DFT results

r²SCAN+U predicts that Sr<sub>2</sub>La<sub>2</sub>CuMnO<sub>8</sub> [No. 47] has a mean Bader charge (Sr) of 1.58 e, a mean Bader charge (La) of 2.11 e, a mean Bader charge (Cu) of 1.29 e, a mean Bader charge (Mn) of 1.86 e and a mean Bader charge (O) of -1.32 e. DFT-r2SCAN gives RbPdF<sub>4</sub> [No. 15] a formation energy of -2.1 eV per atom. DFT-r2SCAN predicts that Ba<sub>5</sub>Sr<sub>3</sub> [No. 25] has a shear modulus of 6.5 GPa, a Young's modulus of 15.9 GPa, a Poisson ratio of 0.23, a density of 3.14 g/cm³, a hydrostatic bulk modulus of 9.7 GPa and a universal anisotropy index of 0.30. DFT-r2SCAN predicts that CuPtAsO<sub>6</sub> [No. 163] has a magnetic moment of 0.2 μB per atom. DFT-HSE06 gives AgCoF4 [Cmmm] a calculated least direct gap of 2.25 eV. r²SCAN+rVV10 predicts that C<sub>4</sub>H<sub>6</sub>ClLiO<sub>6</sub> [No. 2] has a formation energy of -0.5 eV per atom. DFT-r2SCAN gives FeCo2AuN [P4/mmm] an elastic constant (C11) of 364 GPa, an elastic constant (C12) of 156 GPa, an elastic constant (C13) of 126 GPa, an elastic constant (C33) of 320 GPa, an elastic constant (C44) of 70.7 GPa and an elastic constant (C66) of 80.0 GPa. DFT-r2SCAN gives Sc<sub>2</sub>MgMnC [No. 123] a formation energy of -0.3 eV per atom. r²SCAN+rVV10 gives C<sub>26</sub>H<sub>36</sub>Br<sub>2</sub>N<sub>4</sub>O<sub>6</sub> [No. 2] a nearest neighbours (H–O) of 1.02 Å, a nearest neighbours (H–N) of 1.03 Å, a nearest neighbours (C–H) of 1.08 Å, a nearest neighbours (C–O) of 1.22 Å, a nearest neighbours (C–N) of 1.33 Å and a nearest neighbours (C–C) of 1.38 Å. DFT-r2SCAN predicts that ScZrInGa [P4mm] has a mean Bader charge (Sc) of 1.28 e, a mean Bader charge (Zr) of 0.94 e, a mean Bader charge (In) of -0.96 e and a mean Bader charge (Ga) of -1.26 e. DFT-r2SCAN predicts that Rb<sub>2</sub>ZrTe<sub>3</sub>O<sub>12</sub> [No. 166] has a mean Bader charge (Rb) of 0.92 e, a mean Bader charge (Zr) of 2.74 e, a mean Bader charge (Te) of 3.52 e and a mean Bader charge (O) of -1.26 e. r²SCAN+rVV10 shifted to the HSE06 gap predicts that C<sub>13</sub>H<sub>22</sub>O<sub>4</sub> [No. 2] has a refractive index at 589 nm (at 25° from b) of 1.57, a refractive index at 589 nm (at 36° from a) of 1.58 and a refractive index at 589 nm (at 36° from c) of 1.59.